Calculations on NbMoW2Se8 (Pmm2) with r2SCAN+D3(BJ) yield an average volume per atom of 20.8 Å³ per atom. Calculations on a freestanding sheet of WTe2 (at an in-plane biaxial strain of +2%) with GGA-PBE yield a CBM depth below vacuum of 3.66 eV. Calculations on a freestanding sheet of BiSbSe3 (R3m) (2L) with r²SCAN (remark: doubtful) yield a CBM depth below vacuum of 4.90 eV. With GGA-PBE, we obtain for CeRuPO (100) (P4/nmm) (8.0 Å thick film) a net spin moment of 0.13 μB per atom. With GGA-PBEsol, we obtain for the (010) surface of InGa2P2As (Cm) (8.0 Å film) a CBM depth below vacuum of 4.08 eV. Calculations on MoSeTe (P-3m1) with PBE+D2 yield a calculated Eg (direct) of 1.222 eV. With PBEsol+D3, we obtain for a freestanding sheet of PbSiCS (R3m) (2L) (remark: doubtful) a CBM depth below vacuum of 3.72 eV. Calculations on Mg2Zn2SSe3 (P3m1) with PBEsol+D3(BJ) yield a calculated maximum gap around the Fermi energy of 1.745 eV and a calculated energy gap between occupied and unoccupied states of 1.745 eV. With GGA-PBE, we obtain for YGa2AlN4 (P2/m) a GH of 92.83 GPa and a Hill-averaged Young's modulus of 234.0 GPa. Experiment gives ZrSiO4 (phase not stated) a formation enthalpy of -2033.4 kJ/mol (298 K). Calculations on reidite (ZrSiO4) with r2SCAN+rVV10 yield a ΔEf of -3.43 eV atom⁻¹. Calculations on a freestanding sheet of Bi2Te2Se (R-3m) (2L) with DFT-LDA yield an E_vac − E_VBM of 5.30 eV. With r²SCAN, we obtain for a freestanding sheet of In2TeS (remark: doubtful) a CBM depth below vacuum of 4.03 eV. With DFT-LDA, we obtain for Cs2O (11-20) (R-3m) (10.7 Å thick film) (remark: doubtful: it includes the strain energy of another functional's geometry) a surface energy of 0.24 J m⁻². With HSE, we obtain for W2S3Te (P3m1) a calculated maximum gap around the Fermi energy of 0.980 eV and a calculated energy gap between occupied and unoccupied states of 0.980 eV. Calculations on Sn4Si4C5Ge3 (Pm) with r2SCAN+SOC yield an electronic density of states near the Fermi level (within about 0.4 eV) of 0.118 states/eV per atom. With vdW-DF-cx, we obtain for neutral antisite Ir on the B sublattice (Ir_B) (next to 1 Cu, 4 Ir and 2 Pd) in Ir2PdCuB2 (Cc) (24-atom host supercell, chemical potentials taken from the elemental phases) (remark: doubtful: it includes the strain energy of another functional's geometry) a formation enthalpy of 5.01 eV.